Simulation summary

Q: What does r2SCAN give for hexagonal Ho8CoGa3 (#186)?
A: The formation energy is -0.47 eV per atom.

Q: What does r2SCAN give for La2AgAl (P4/mmm)?
A: The mean Bader atomic volume of lanthanum is 25.4 Å3, the mean Bader atomic volume of silver is 29.6 Å3 and the mean Bader atomic volume of aluminum is 30.1 Å3.

Q: What does r2SCAN give for SrCo4Al8 (I4/mmm)?
A: The CIELAB lightness L* is 74, the colour parameter a* is 4, the yellowness (b*) is -5 and the C*ab is 7.

Q: What does r²SCAN+rVV10 give for cubic Na6GeI8 (#225)?
A: The density of states effective mass for electrons is 1.4 m_e, the conduction band effective density of states Nc at 300 K is 4e+19 cm⁻³, the energy separation between the two lowest conduction bands is 0.63 eV, the hole effective mass mh* is 2.1 m_e, the m*_DOS,h is 7.2 m_e and the valence band effective density of states Nv at 300 K is 4.8e+20 cm⁻³.

Task: estimate the r2SCAN result for eta-Ti4Zn2N.
Answer: ħω_p (intraband, unscreened) 1.57 eV, lowest bulk plasmon energy 15.39 eV, solar absorptance of an opaque sample 44 %, VLT (10 nm film) 21 % and average imaginary part of the interband relative permittivity (800–2500 nm) 39

Q: What does r2SCAN give for tetragonal La2NiAuC (#123)?
A: The bulk elastic modulus is 96 GPa.

Q: What does r2SCAN give for tin-119 Mössbauer spectra of monoclinic CoSn2 (#12)?
A: The average isomer shift relative to CaSnO3 or SnO2 is 2.12 mm/s.

Q: What does r2SCAN give for hexagonal Sc4AuC2Bi (#187)?
A: The Fermi-level density of states is 0.40 per eV per atom.